Simulation summary

an optimally tuned hybrid (PBE-based) run on cesium lead trifluoride (CsPbF3) in R3c finished: tuned short-range Fock exchange fraction α = 36.7 %, ⟨r²⟩ − ⟨r⟩² of the Wannier function used for tuning = 2.76 Å²
an optimally tuned hybrid (PBE-based) run on Li2SbAs in P212121 finished: tuned short-range Fock exchange fraction α = 20.0 %, ⟨r²⟩ − ⟨r⟩² of the Wannier function used for tuning = 5.03 Å²
an optimally tuned hybrid (PBE-based) run on CuAlSn2P4 in I-42m finished: tuned short-range Fock exchange fraction α = 21.8 %, ⟨r²⟩ − ⟨r⟩² of the Wannier function used for tuning = 0.84 Å²
an optimally tuned hybrid (PBE-based) run on SbB5As4O20 in I-4 finished: tuned short-range Fock exchange fraction α = 30.7 %, ⟨r²⟩ − ⟨r⟩² of the Wannier function used for tuning = 1.77 Å²
an optimally tuned hybrid (PBE-based) run on AsKSe2 in P-1 finished: tuned short-range Fock exchange fraction α = 31.1 %, ⟨r²⟩ − ⟨r⟩² of the Wannier function used for tuning = 2.34 Å²
an optimally tuned hybrid (PBE-based) run on matlockite-type bismuthyl iodide finished: tuned short-range Fock exchange fraction α = 34.7 %, ⟨r²⟩ − ⟨r⟩² of the Wannier function used for tuning = 3.27 Å²
an optimally tuned hybrid (PBE-based) run on BiHg2F5 in Pmc21 finished: tuned short-range Fock exchange fraction α = 49.0 %, ⟨r²⟩ − ⟨r⟩² of the Wannier function used for tuning = 2.22 Å²
an optimally tuned hybrid (PBE-based) run on MgAlSbTe in Pmn21 finished: tuned short-range Fock exchange fraction α = 31.2 %, ⟨r²⟩ − ⟨r⟩² of the Wannier function used for tuning = 3.78 Å²